{"compound": "TiIn2O5", "space_group": "#62", "method": "r²SCANh", "heat of formation [eV atom⁻¹]": -2.4}
{"compound": "ZnCu2Zr", "space_group": "#225", "method": "r2SCAN", "heat of formation [eV atom⁻¹]": -0.2}
{"compound": "IrLaGe", "space_group": "#109", "method": "r²SCAN+rVV10", "heat of formation [eV atom⁻¹]": -0.9}
{"compound": "Cu6GaAl", "space_group": "Pmm2", "method": "r2SCAN", "heat of formation [eV atom⁻¹]": -0.2}
{"compound": "Mg2PoTe", "space_group": "#166", "method": "r²SCAN+rVV10", "heat of formation [eV atom⁻¹]": -0.8}
{"compound": "Sn2Ir2La", "space_group": "#129", "method": "r2SCAN", "heat of formation [eV atom⁻¹]": -0.7}
{"compound": "Mg2YSi2", "space_group": "#123", "method": "LDA", "heat of formation [eV atom⁻¹]": -0.4}
{"compound": "half-Heusler RhZrSb", "method": "r²SCAN+rVV10", "heat of formation [eV atom⁻¹]": -1.1}
{"compound": "CuHf2Sb3", "space_group": "#115", "method": "r²SCAN+rVV10", "heat of formation [eV atom⁻¹]": -0.4}
{"compound": "Yb3S2F4", "space_group": "#139", "method": "r2SCAN", "heat of formation [eV atom⁻¹]": -3.5}
{"compound": "CoY2Ge2", "space_group": "#12", "method": "r2SCAN", "heat of formation [eV atom⁻¹]": -0.8}
{"compound": "TlRh2P2", "space_group": "#139", "method": "r²SCAN+rVV10", "heat of formation [eV atom⁻¹]": -0.5}
{"compound": "chalcopyrite SnMgAs2", "space_group": "#122", "method": "r²SCAN+rVV10", "heat of formation [eV atom⁻¹]": -0.4}
{"compound": "GaCsCl4", "space_group": "#62", "method": "r2SCAN", "heat of formation [eV atom⁻¹]": -1.8}
{"compound": "Cu9Tl2Se6", "space_group": "#11", "method": "r2SCAN", "heat of formation [eV atom⁻¹]": -0.2}
{"compound": "ZnBa2Ge2OSe2S4", "space_group": "#113", "method": "r2SCAN", "heat of formation [eV atom⁻¹]": -1.4}
{"compound": "HfPd2Pt", "space_group": "P4/mmm", "method": "r2SCAN", "heat of formation [eV atom⁻¹]": -1.0}
{"compound": "chalcopyrite AlAgSe2", "method": "r²SCAN+rVV10", "heat of formation [eV atom⁻¹]": -0.7}
{"compound": "Li7AlTa2O10", "space_group": "C2", "method": "r2SCAN", "heat of formation [eV atom⁻¹]": -2.7}
{"compound": "CuLaAs2", "space_group": "#42", "method": "r2SCAN", "heat of formation [eV atom⁻¹]": -1.0}
{"compound": "PtYb", "space_group": "#221", "method": "r²SCAN+rVV10", "heat of formation [eV atom⁻¹]": -1.2}
{"compound": "RhLaGe", "space_group": "#129", "method": "r²SCAN+rVV10", "heat of formation [eV atom⁻¹]": -0.9}
{"compound": "Zn2Ru4K5As6", "space_group": "#139", "method": "r²SCAN+rVV10", "heat of formation [eV atom⁻¹]": -0.5}
{"compound": "GaZnGd", "space_group": "#187", "method": "r2SCAN", "heat of formation [eV atom⁻¹]": -0.6}
{"compound": "ZnIr2Zr2", "space_group": "#71", "method": "r2SCAN", "heat of formation [eV atom⁻¹]": -0.8}
{"compound": "Cs2MgC2O6", "space_group": "#166", "method": "HSE06+D3", "heat of formation [eV atom⁻¹]": -2.0}
{"compound": "Al6ThSmSr", "space_group": "#183", "method": "r2SCAN", "heat of formation [eV atom⁻¹]": -0.4}
{"compound": "Ba3BiN", "space_group": "P63/mmc", "method": "r²SCAN+rVV10", "heat of formation [eV atom⁻¹]": -1.1}
{"compound": "TiV2Ru5Ge2", "space_group": "P4/mbm", "method": "r2SCAN", "heat of formation [eV atom⁻¹]": -0.1}
{"compound": "ScTlO2", "space_group": "#59", "method": "r²SCAN+rVV10", "heat of formation [eV atom⁻¹]": -2.7}
{"compound": "Bi2PdHf2", "space_group": "#139", "method": "r2SCAN", "heat of formation [eV atom⁻¹]": -0.3}
{"compound": "Ba3Sb2O3", "space_group": "#148", "method": "r2SCAN", "heat of formation [eV atom⁻¹]": -1.9}